Within r²SCAN+rVV10, amorphous Si69Al31 oxynitride with 50% N (remark: a learned potential made the glass) is found to have an electronic dielectric constant of 3.32 and a static dielectric constant of 7.70.
Within r2SCAN meta-GGA, Co66B34 metallic glass (at.%) (remark: a learned potential made the glass) is found to have a density of 7.96 g/cm³.
a-La0.49Hf0.26Ba0.25O1.23N0.18 was studied in r²SCAN+rVV10 (remark: a learned potential made the glass; this method failed its lab check; its conductivities tend to be low), where its Allen-Feldman thermal conductivity (100 K) equals 0.387 W/(m K), its Allen-Feldman thermal conductivity (150 K) equals 0.493 W/(m K), its Allen-Feldman thermal conductivity (200 K) equals 0.563 W/(m K), its Allen-Feldman thermal conductivity (250 K) equals 0.609 W/(m K), its Allen-Feldman thermal conductivity (400 K) equals 0.676 W/(m K) and its Allen-Feldman thermal conductivity (500 K) equals 0.695 W/(m K).
a-Ge35S65 (at.%) was studied in r²SCAN+rVV10 (remark: a learned potential made the glass; this method failed its lab check; its conductivities tend to be low), where its Allen-Feldman thermal conductivity (600 K) equals 0.242 W/(m K).